Computed values

| compound | system | theory | remark | reaction threshold energy from thermochemistry at 0 K [eV] |
|---|---|---|---|---|
| gas-phase dissociative ionization e⁻ + MeNHNH2 → CH3NNH2⁺ + H + 2 e⁻ | parent molecule: methylhydrazine | ωB97M-V//ωB97X-D3(BJ) | - | 10.28 |
| ion-pair production in the gas phase (e + ClO₃ → ClO₂⁺ + O⁻ + e) | - | PBE0-D3(BJ)//ωB97X-D3(BJ) | not checked against measurements | 10.95 |
| gas-phase ion-pair formation e⁻ + Hf(EtCp)(NMe2)2 → Hf(EtCp)(NMe2)⁺ (rearranged) + NMe2⁻ + e⁻ | - | B2GP-PLYP-D3(BJ)//ωB97X-D3(BJ) | not checked against measurements | 8.68 |
| Ru(CO)⁺ + Cl + 2e⁻ channel in electron ionization of gaseous RuCl(CO) | - | B2GP-PLYP-D3(BJ)//ωB97X-D3(BJ) | not checked against measurements; a ground state's spin is unsure | 11.14 |
| dissociative attachment process e + WOI → O⁻ + WI in the gas phase | - | B2GP-PLYP-D3(BJ)//ωB97X-D3(BJ) | not checked against measurements | 6.33 |
| gas-phase dissociative electron attachment e⁻ + Ga(NEtMe)3 → Ga(NEtMe)2⁻ + NEtMe | - | PBE0-D3(BJ)//ωB97X-D3(BJ) | not checked against measurements | 1.39 |
| gas-phase dissociative ionization e⁻ + CF3COMe → CF3C(O)CH2 + H⁺ + 2 e⁻ | parent molecule: 1,1,1-trifluoroacetone | PBE0-D3(BJ)//ωB97X-D3(BJ) | - | 17.55 |
| electron-attachment-induced fragmentation of vapor-phase CH₂BrI into CH₂I⁻ and neutral Br | - | PBE0-D3(BJ)//ωB97X-D3(BJ) | not checked against measurements | 1.74 |
| capture of a free electron by vapor-phase Si(OH)₂ with dissociation to Si(OH)⁻ + OH | - | r2SCAN-D4//ωB97X-D3(BJ) | not checked against measurements | 4.63 |
| gas-phase dissociative electron attachment e⁻ + Mo(NtBu)Br2 → MoBr2⁻ + NtBu | - | ωB97M-V//ωB97X-D3(BJ) | not checked against measurements | 2.20 |
| gas-phase dissociative electron attachment e⁻ + MoO2Cl(OtBu) → MoO2Cl + OtBu⁻ | - | r2SCAN-D4//ωB97X-D3(BJ) | not checked against measurements | 2.67 |
| SH⁺ + TiH₃ + 2e⁻ fragmentation channel of gas-phase TiH₃(SH) under electron impact | - | CCSD(T)//ωB97X-D3(BJ) | not checked against measurements | 13.71 |
| gas-phase dissociative electron attachment e⁻ + SbMe2(iPr) → SbMe2⁻ + iPr | - | B2GP-PLYP-D3(BJ)//ωB97X-D3(BJ) | not checked against measurements | 1.42 |
| dissociative attachment process e + GeOF → F⁻ + GeO in the gas phase | - | r2SCAN-D4//ωB97X-D3(BJ) | not checked against measurements | -0.44 |
| gas-phase dissociative electron attachment e⁻ + AlBr3(NHMe2) → AlBr2(NHMe2)⁻ + Br | - | ωB97M-V//ωB97X-D3(BJ) | not checked against measurements | 2.94 |
| dissociative attachment process e + TaCl₃ → Cl⁻ + TaCl₂ in the gas phase | - | r2SCAN-D4//ωB97X-D3(BJ) | not checked against measurements; a ground state's spin is unsure | 1.34 |
| gas-phase dissociative electron attachment e⁻ + SiF(OMe) → SiF + OCH3⁻ | - | CCSD(T)//ωB97X-D3(BJ) | not checked against measurements | 3.48 |
| the gas-phase dissociative ionization e⁻ + W(CO)5(NCMe) → W(CO)5 + MeCN⁺ + 2 e⁻ | NCMe: acetonitrile | B2GP-PLYP-D3(BJ)//ωB97X-D3(BJ) | not checked against measurements | 13.71 |
| gas-phase DI process e⁻ + CF₃CO → 2e⁻ + CF₃⁺ + CO | parent molecule: trifluoroacetyl radical | B2GP-PLYP-D3(BJ)//ωB97X-D3(BJ) | not checked against measurements | 9.31 |
| gas-phase dissociative ionization e⁻ + ZnMe(GeH3) → Zn(GeH3)⁺ + CH3 + 2 e⁻ | - | ωB97M-V//ωB97X-D3(BJ) | not checked against measurements | 9.83 |
| gas-phase reaction e + CuHCl → CuH + Cl⁺ + 2e | - | r2SCAN-D4//ωB97X-D3(BJ) | not checked against measurements; the double hybrid and the other functionals disagree | 15.70 |
| dissociative electron capture by OsCl to give Os + Cl⁻ in the gas phase | - | CCSD(T)//ωB97X-D3(BJ) | not checked against measurements; includes a large, rough spin-orbit shift | -0.14 |
| gas-phase dissociative electron attachment e⁻ + Te(vinyl) → Te⁻ + C2H3 | - | ωB97M-V//ωB97X-D3(BJ) | not checked against measurements | 0.75 |
| gas-phase dissociative electron attachment e⁻ + MeN=CH2 → CH3NCH + H⁻ | parent molecule: N-methylmethanimine | CCSD(T)//ωB97X-D3(BJ) | not checked against measurements | 3.39 |
| gas-phase reaction e + TaF₅(NH₃) → TaF₄(NH₃) + F⁺ + 2e | - | r2SCAN-D4//ωB97X-D3(BJ) | not checked against measurements | 23.95 |
| the gas-phase ion-pair formation e⁻ + MoCp2 → MoCp⁺ + Cp⁻ + e⁻ | - | B2GP-PLYP-D3(BJ)//ωB97X-D3(BJ) | not checked against measurements | 9.49 |
| gas-phase dissociative ionization e⁻ + ZrCl(NMe2) → ZrCl + NMe2⁺ + 2 e⁻ | - | B2GP-PLYP-D3(BJ)//ωB97X-D3(BJ) | not checked against measurements; a ground state's spin is unsure; the ion is taken intact, though it has a lower isomer | 12.99 |
| the gas-phase dissociative electron attachment e⁻ + ZnMe(iPr) → Zn(iPr)⁻ + CH3 | - | B2GP-PLYP-D3(BJ)//ωB97X-D3(BJ) | not checked against measurements | 2.17 |
| the gas-phase dissociative ionization e⁻ + BMe(OiPr) → BMe + OiPr⁺ (rearranged) + 2 e⁻ | - | B2GP-PLYP-D3(BJ)//ωB97X-D3(BJ) | not checked against measurements | 10.46 |
| the gas-phase dissociative electron attachment e⁻ + YHEt2 → YEt2 + H⁻ | - | B2GP-PLYP-D3(BJ)//ωB97X-D3(BJ) | not checked against measurements | 2.55 |
| the gas-phase dissociative ionization e⁻ + SiEt(NMe2) → Si(NMe2) + C2H5⁺ + 2 e⁻ | - | PBE0-D3(BJ)//ωB97X-D3(BJ) | not checked against measurements | 10.91 |
| the gas-phase dissociative electron attachment e⁻ + H3PO3 → PO(OH)2⁻ + H | parent molecule: phosphonic acid | CCSD(T)//ωB97X-D3(BJ) | not checked against measurements | 1.56 |